Computed values

Ba3Ga2Ge2 [Immm, orthorhombic], -2.4% biaxial strain in the (001) plane by r2SCAN → D(E) averaged from about 0.2 eV below to about 0.2 eV above EF 0.390 states/eV per atom, strain energy 9.763 meV/atom, mean in-plane stress (negative in compression) -2.062 GPa
Ni2CuS6 [C2/m, monoclinic] by LDA → D(E) averaged from about 0.2 eV below to about 0.2 eV above EF 0.533 states/eV per atom
NbTaCr2C4 [R-3m] by PBEsol → D(E) averaged from about 0.2 eV below to about 0.2 eV above EF 0.589 states/eV per atom, near-EF spin polarization 35.48 %, highest spin magnetic moment among all atomic sites 1.667 μB
SbB3P3As [Cm] by LDA → D(E) averaged from about 0.2 eV below to about 0.2 eV above EF 0.184 states/eV per atom
PbCu3O2Se2 [Fmm2, orthorhombic] by rMS-RPBEl → D(E) averaged from about 0.2 eV below to about 0.2 eV above EF 0.306 states/eV per atom
CaCu3O4 [Cmmm, orthorhombic], -1% uniaxial strain along [010] by PBEsol → D(E) averaged from about 0.2 eV below to about 0.2 eV above EF 0.325 states/eV per atom, near-EF spin polarization -0.48 %, highest spin magnetic moment among all atomic sites 0.134 μB
Ag2Te2Se [C2/m, monoclinic], -4.5% biaxial strain in the (001) plane by LAK → D(E) averaged from about 0.2 eV below to about 0.2 eV above EF 0.448 states/eV per atom
ScNiGa [P-62m, hexagonal], on the lattice of ScPdGa by BEEF-vdW → D(E) averaged from about 0.2 eV below to about 0.2 eV above EF 0.784 states/eV per atom
gamma-Nb4N3, -1.5% uniaxial strain along [110] by r2SCAN → D(E) averaged from about 0.2 eV below to about 0.2 eV above EF 0.365 states/eV per atom, strain energy 3.544 meV/atom, tension-positive uniaxial stress -6.159 GPa
NbRu5Ge4 [P4/mmm, tetragonal], on the lattice of NbRu5Si4 by HSE06 → D(E) averaged from about 0.2 eV below to about 0.2 eV above EF 0.305 states/eV per atom
YScAu2Cd2 [P4/mmm], +3% biaxial strain in the (110) plane by SCAN → D(E) averaged from about 0.2 eV below to about 0.2 eV above EF 0.465 states/eV per atom
CoPt3Ni2Si3 [Imm2, orthorhombic], +0.5% uniaxial strain along [001] by r²SCAN+SOC → D(E) averaged from about 0.2 eV below to about 0.2 eV above EF 0.638 states/eV per atom